Calculations on interstitial As at the Σ5 (210)[001] symmetric tilt grain boundary in diamond-cubic Si (most stable site, charge 0, one solute atom per 0.99 nm²) with r2SCAN yield a d$_{min}$(As-Si) at the As solute of 2.28 Å, a QTAIM charge of the As solute of -0.96 e, a Hirshfeld-projected local moment on the As impurity atom of 0.39 Bohr magnetons and a Voronoi volume V$_V$ of solute As of 21.8 Å3.